Simulation summary

crystal & case & theory & result \\
\hline
transition state of the gas-phase protolysis NiCp2 + CH3C(O)OH → Ni(CH3C(O)O)Cp + CpH & on the triplet potential energy surface & ωB97X-D3(BJ) & d(H–C) of the forming bond 1.37 Å; Mayer bond order of the forming H-C bond 0.50 \\
product complex of the gas-phase protolysis Sc(MeCp)3 + CH3OH → Sc(CH3O)(MeCp)2 + MeCpH & singlet; MeCpH: 1-methylcyclopentadiene & ωB97X-D3(BJ) & H–C distance (bond formed in the reaction) 1.10 Å; MBO(H–C) for the bond formed during the reaction 0.89 \\
post-reaction complex of the gas-phase protolysis Rh(CH$_2$CHCH$_2$)$_3$ + CH$_3$CH$_2$OH → Rh(CH$_2$CHCH$_2$)$_2$(CH$_3$CH$_2$O) + CH$_3$CHCH$_2$ & singlet state & ωB97X-D3(BJ) & H–C distance (bond formed in the reaction) 1.10 Å; MBO(H–C) for the bond formed during the reaction 0.95 \\
transition state of the gas-phase protolysis NbCp(CO)4 + HCl → NbCl(CO)4 + CpH & reaction path with spin multiplicity 1 & ωB97X-D3(BJ) & d(H–C) of the forming bond 1.22 Å; Mayer bond order of the forming H-C bond 0.63 \\